| Formula | Symmetry | Case | Theory | Remark | Axial ⁹¹Zr hyperfine coupling b (A∥ = a + 2b) [MHz] |
|---|---|---|---|---|---|
| monoclinic ZrO2 | P2_1/c | lanthanum-vacancy pair (La(Zr)–V(O)), charge -2, spin 1/2, on the O site with 3 Zr at a mean 2.09 Å, about C1 symmetry, nucleus: Zr with 6 O at 2.05 to 2.35 Å, 3.31 Å from the atom with the most spin | PBEsol on HSE06 geometries | hardly checked against measurements for such a metal; the orbital term is left out, and may be large; the isotropic part lacks core polarization | 2.60 |
| HfZrO4 | Pc | N on O's site next to Sr on Hf's site, polar orthorhombic phase, Hf and Zr in alternate (001) planes, charge 0, spin 1/2, on the O site with 2 Hf and 1 Zr at a mean 2.11 Å, about C1 symmetry, nucleus: Zr with 6 O at 1.99 to 2.26 Å and 1 N at 2.19 Å, 2.19 Å from the atom with the most spin | HSE | the isotropic part lacks core polarization | 0.56 |